First-principles data

Calculations on a Hf_C center in diamond (carbon) (q = +1, S = 1/2, approximate Cs symmetry) with r2SCAN on HSE06 geometries yield a net unpaired spin on all carbon atoms combined of 0.88 electrons and a net unpaired spin on all hafnium atoms combined of 0.12 electrons.